{"compound": "TiN", "space_group": "No. 225", "system": "(331) facet, unreconstructed, vicinal to N-ended (111), second lowest-energy edge termination in PBEsol at midway chemical potentials, whose least coordinated atom is N with 2 neighbours, with 0.33 more N atoms per period than the crystal and its terraces would have", "method": "RPBE on rescaled PBEsol geometries", "remark": "not checked against measurements; a single point with large forces left, so relaxing it would change the energy; may include a rearrangement that the flat terrace's cell can't make", "surface formation energy (chemical potentials midway between the pure elements' limits) [J m⁻²]": 4.27}
{"compound": "reaction RhCp(CO)* → Rh(CO)* + (Cp)* on Al/Rh-terminated RhAl(110)", "method": "harmonic transition-state theory on r2SCAN+rVV10//rev-vdW-DF2", "remark": "the same calculation in rev-vdW-DF2 missed its lab check on barriers", "log10 k_fwd (s⁻¹) at 200 °C": 3.7, "log10 k_fwd (s⁻¹) at 300 °C": 5.3, "log10 k_fwd (s⁻¹) at 400 °C": 6.5, "base-10 logarithm of the per-site reverse rate constant in s⁻¹ at 300 °C and unit coverages": 10.6}
{"compound": "surface decomposition of CH2N* to CH2* + N* on the Si termination of CoSi2(111)", "method": "harmonic transition-state theory on r2SCAN+rVV10//rev-vdW-DF2", "remark": "the same calculation in rev-vdW-DF2 missed its lab check on barriers; the surface itself rearranges", "base-10 logarithm of the per-site reverse rate constant in s⁻¹ at 300 °C and unit coverages": 1.4}
{"compound": "amorphous Ga2O3", "system": "Ga atom (bonded to 4 O at 1.80 to 1.90 Å), defect-free, quenched sample 1", "method": "r2SCAN with semicore states", "remark": "such values missed their lab check; a learned potential made the glass; the sign means little, as η is near 1", "⁷¹Ga C_Q [MHz]": -22.1}
{"compound": "the transition state in the aqueous cleavage of the Ge-H bond of GeH(GeH3)2-H (a cluster model of germanium) by water", "system": "6 further explicit waters, in pure water, direct path with no adduct; at this point: Ge-O forms, Ge-H breaks and H transfer", "method": "ωB97M-V/SMD//B3LYP-D4", "Ge-H Wiberg bond order (bond to the leaving group)": 0.18, "central Ge atomic charge (IAO) [e]": 0.43, "leaving-hydrogen IAO charge [e]": -0.15, "Wiberg bond index of the forming Ge–O bond": 0.40}
{"compound": "surface-bound B atom on the Si-terminated TaSi2(10-12) slab", "system": "1.0 B atoms/nm², most stable site", "method": "BEEF-vdW on rescaled rev-vdW-DF2 geometries", "remark": "the same calculation in rev-vdW-DF2 missed its lab check on pure metals", "reaction energy ΔE of BH3(g) → B(ads) + 3/2 H2(g) (ΔE < 0 exothermic) [eV]": -0.81}
{"compound": "*NH2N → *NHN + *H over Ir(211)", "method": "optB88-vdW//rev-vdW-DF2", "remark": "not checked against measurements", "reaction energy with each species adsorbed separately [eV]": -0.34}
{"compound": "bixbyite In2O3", "space_group": "No. 206", "system": "As_O, charge +1, As relaxed off the site, no free-carrier scattering, 1e20 defects/cm³", "method": "r2SCAN + T-matrix and Boltzmann transport", "remark": "this method missed its lab check on dopants that give free carriers; the defect's scattering is probably a little low", "phononic thermal conductivity kph at 200 K [W m-1 K-1]": 14.3, "phononic thermal conductivity kph at 400 K [W m-1 K-1]": 7.52, "phononic thermal conductivity kph at 600 K [W m-1 K-1]": 5.37}